Simulation summary

Within HSE, a substitutional phosphorus impurity at the oxygen site in B-Ta₂O₅ (on the 8f site with 2 Ta neighbours at a mean 1.92 Å, with the pure elements as reservoirs) (remark: a lower state may be missing; not checked against measurements) is found to have a ΔEf(q = +3) with the Fermi energy at the VBM of -4.16 eV and a ΔEf(q = -1) with the Fermi energy at the VBM of 11.06 eV.